DFT results

[TM] CrTi₂NbN₄ (chromium titanium niobium nitride) (I4̄m2) (remark: doubtful: it includes the strain energy of another functional's geometry): ΔHf = -1.33 eV per atom
[PBEsol] GaAlB2P4 (P3m1) (remark: doubtful: the gap is so narrow that the bands may be inverted): hole effective mass (harmonic mean over directions) = 0.370 mₑ